Computed values

a-Al-Hf-Ti-Mg-O (cation ratio Al:Hf:Ti:Mg = 46:21:18:15) by r2SCAN+rVV10 (remark: a learned potential made the glass) -> mass density ρ_m 5.047 g/cm^3, modulus of elasticity in tension 150 GPa, average number of nearest neighbors per cation 5.33, bond length (mean) 1.952 Å, energy of formation -3.33 eV per atom
a-IZO (Zn:In = 68:32) by r2SCAN with HSE06's shift (remark: a learned potential made the glass) -> index of refraction (n) for 633 nm light 2.167
a-Al22.6Si11.7Zr6.1O39.9N19.7 by r2SCAN+rVV10 (remark: a learned potential made the glass) -> mass density ρ_m 3.423 g/cm^3, modulus of elasticity in tension 152 GPa, average number of nearest neighbors per cation 4.47, bond length (mean) 1.864 Å, energy of formation -2.52 eV per atom
cobalt-molybdenum-boron metallic glass (70 at.% Co, 8 at.% Mo and 22 at.% B) by r2SCAN meta-GGA (remark: a learned potential made the glass) -> mass density ρ_m 8.515 g/cm^3, average coordination number 12.2, bond length (mean) 2.422 Å, energy of formation 0.0369 eV per atom
amorphous silicon-antimony-tellurium-selenium (6 at.% Si, 31 at.% Sb, 6 at.% Te and 57 at.% Se) by r2SCAN with HSE06's shift (remark: a learned potential made the glass) -> index of refraction (n) for 1550 nm light 3.102
a-Ga-Sn-O (cation ratio Ga:Sn = 54:46) by r2SCAN meta-GGA (remark: a learned potential made the glass) -> low-frequency dielectric constant 13.9
a-B-Na-Ba-O (cation ratio B:Na:Ba = 58:30:12) by r2SCAN+rVV10 (remark: a learned potential made the glass) -> bond length (mean) 2.073 Å, energy of formation -2.56 eV per atom
a-Si35.8Zr4.9O15.4N43.9 by r2SCAN+rVV10 (remark: a learned potential made the glass) -> mass density ρ_m 3.335 g/cm^3, modulus of elasticity in tension 209 GPa, average number of nearest neighbors per cation 4.29, bond length (mean) 1.799 Å, energy of formation -1.58 eV per atom
a-In-Sn-Si-Al-O (cation ratio In:Sn:Si:Al = 52:26:13:9) by r2SCAN meta-GGA (remark: a learned potential made the glass) -> low-frequency dielectric constant 14.0
a-Si-Ca-O (cation ratio Si:Ca = 60:40) by r2SCAN+rVV10 (remark: a learned potential made the glass) -> mass density ρ_m 2.747 g/cm^3, modulus of elasticity in tension 68.1 GPa, average number of nearest neighbors per cation 4.87, bond length (mean) 2.017 Å, energy of formation -3.16 eV per atom
amorphous silicon-arsenic-selenium (23 at.% Si, 10 at.% As and 67 at.% Se) by r2SCAN meta-GGA (remark: a learned potential made the glass) -> low-frequency dielectric constant 6.60
amorphous germanium-antimony-tellurium (15 at.% Ge, 47 at.% Sb and 38 at.% Te) by r2SCAN+rVV10 (remark: a learned potential made the glass) -> mass density ρ_m 5.920 g/cm^3, modulus of elasticity in tension 28.5 GPa, average coordination number 2.93, bond length (mean) 2.836 Å, energy of formation 0.0675 eV per atom
amorphous As27Ge18Si13Se42 by a learned potential -> ρ_mass 4.061 g/cm^3, atomic number density 34.88 atoms/nm³, average coordination number 2.886
amorphous arsenic-antimony-tellurium-selenium (19 at.% As, 23 at.% Sb, 23.8 at.% Te and 34.2 at.% Se) by a learned potential -> ρ_mass 5.182 g/cm^3, atomic number density 31.33 atoms/nm³, average coordination number 2.628
a-Al-Ti-O (cation ratio Al:Ti = 55:45) by r2SCAN+rVV10 (remark: a learned potential made the glass) -> mass density ρ_m 3.628 g/cm^3, modulus of elasticity in tension 154 GPa, average number of nearest neighbors per cation 5.19, bond length (mean) 1.884 Å, energy of formation -3.26 eV per atom
a-Sn-In-Si-W-O (cation ratio Sn:In:Si:W = 56:24:12:8) by r2SCAN meta-GGA (remark: a learned potential made the glass) -> low-frequency dielectric constant 13.2
a-(Al0.55La0.45)2O3 by r2SCAN with HSE06's shift (remark: a learned potential made the glass) -> computed Tauc-plot optical bandgap 5.70 eV, index of refraction (n) for 633 nm light 1.866
amorphous Sb43S57 by r2SCAN meta-GGA (remark: a learned potential made the glass) -> low-frequency dielectric constant 19.8
a-Al-Ti-Hf-O (cation ratio Al:Ti:Hf = 70:25:5) by r2SCAN meta-GGA (remark: a learned potential made the glass) -> low-frequency dielectric constant 11.8
amorphous In30Mg30Sn24W16 oxide by r2SCAN+rVV10 (remark: a learned potential made the glass) -> mass density ρ_m 6.106 g/cm^3, modulus of elasticity in tension 103 GPa, average number of nearest neighbors per cation 5.50, bond length (mean) 2.058 Å, energy of formation -2.16 eV per atom
a-Hf24.3Si11.4O50.2N14.1 by r2SCAN meta-GGA (remark: a learned potential made the glass) -> low-frequency dielectric constant 15.1
a-Si-Zr-B-O (cation ratio Si:Zr:B = 58:23:19) by r2SCAN with HSE06's shift (remark: a learned potential made the glass) -> computed Tauc-plot optical bandgap 5.98 eV, index of refraction (n) for 633 nm light 1.624
amorphous germanium-arsenic-tellurium (50 at.% Ge, 12 at.% As and 38 at.% Te) by r2SCAN with HSE06's shift (remark: a learned potential made the glass) -> index of refraction (n) for 1550 nm light 4.660
a-Si28.4B8.3Mg5O26.2N32 by r2SCAN meta-GGA (remark: a learned potential made the glass) -> low-frequency dielectric constant 6.62
a-C:H (10 at.% H, 2.588 g/cm3) by r2SCAN+rVV10 (remark: a learned potential made the glass) -> modulus of elasticity in tension 388 GPa, average coordination number 3.33, bond length (mean) 1.468 Å, energy of formation 0.522 eV per atom, mean normal stress (positive in compression) 9.4 GPa
a-Hf-Al-Zr-Ti-O (cation ratio Hf:Al:Zr:Ti = 59:18:18:5) by r2SCAN with HSE06's shift (remark: a learned potential made the glass) -> computed Tauc-plot optical bandgap 4.61 eV, index of refraction (n) for 633 nm light 2.072
a-ITO (Sn:In = 55:45) by r2SCAN+rVV10 (remark: a learned potential made the glass) -> mass density ρ_m 6.721 g/cm^3, modulus of elasticity in tension 124 GPa, average number of nearest neighbors per cation 5.88, bond length (mean) 2.114 Å, energy of formation -1.77 eV per atom
a-As3Se7 by r2SCAN+rVV10 (remark: a learned potential made the glass) -> mass density ρ_m 4.374 g/cm^3, modulus of elasticity in tension 14.4 GPa, average coordination number 2.30, bond length (mean) 2.414 Å, energy of formation -0.00425 eV per atom
a-Hf26.8Sc6.5Si2.9O52.9N10.8 by r2SCAN meta-GGA (remark: a learned potential made the glass) -> low-frequency dielectric constant 18.6
amorphous arsenic-antimony-selenium (39 at.% As, 28 at.% Sb and 33 at.% Se) by r2SCAN with HSE06's shift (remark: a learned potential made the glass; this method failed a lab check: Tauc gap, between like materials) -> computed Tauc-plot optical bandgap 0.903 eV
amorphous Hf79Ti21 oxide by r2SCAN with HSE06's shift (remark: a learned potential made the glass) -> computed Tauc-plot optical bandgap 4.37 eV, index of refraction (n) for 633 nm light 2.150
iron-cobalt-zirconium metallic glass (78 at.% Fe, 12 at.% Co and 10 at.% Zr) by r2SCAN meta-GGA (remark: a learned potential made the glass) -> mass density ρ_m 7.665 g/cm^3, average coordination number 12.7, bond length (mean) 2.645 Å, energy of formation 0.0559 eV per atom